Na2TiF6 [P-31m], neutral lithium interstitial defect, 27-site supercell by DFT (LDA) -> total magnetization of the cell 1 μB, maximum atom-resolved spin moment 0.279 μB
Pt4NaNi11 [Amm2], closely spaced impurity pair by SevenNet-l3i5 (machine-learned potential) -> energy change ΔE on forming the pair from isolated defects -0.240 eV
ordered Zr0.5Ti0.5Ge0.5Si1.5 [C2221], neutral missing zirconium atom, 36-site supercell by DFT-HSE06 -> density of states N(E) averaged over approximately E_F ± 0.4 eV 0.337 states/eV per atom
SrTeV2O8 [C2/m] by SCAN0 -> median photon energy of the optical transitions 7.945 eV